Compound  Space group  Case  Method  Result
TaNb3C2As2  P3m1, no. 156  -  WC  density of electronic states g(E) within roughly 0.2 eV on either side of the Fermi level 0.349 states/eV per atom
IrPtAl2  P4/mmm, no. 123  -  r2SCAN meta-GGA  density of electronic states g(E) within roughly 0.2 eV on either side of the Fermi level 0.194 states/eV per atom; mean carrier speed at the Fermi energy 10.87 10⁵ m/s
TiPdIn  Cmcm, no. 63  constrained to the HfPdIn lattice  r2SCAN+D3(BJ)-ATM  density of electronic states g(E) within roughly 0.2 eV on either side of the Fermi level 0.550 states/eV per atom; degree of spin polarisation around EF -12.66 %; largest on-site spin moment 0.659 Bohr magnetons
NiPdAg4  Pmmm, no. 47  -  DFT (PBEsol)  density of electronic states g(E) within roughly 0.2 eV on either side of the Fermi level 0.488 states/eV per atom; Voigt–Reuss–Hill shear modulus 43.99 GPa; VRH-averaged elastic modulus E 119.9 GPa; polycrystalline Poisson's ratio ν (Hill average) 0.363; polycrystalline longitudinal sound velocity 4.335 km s⁻¹; speed of sound (shear waves, polycrystal) 2.012 km s⁻¹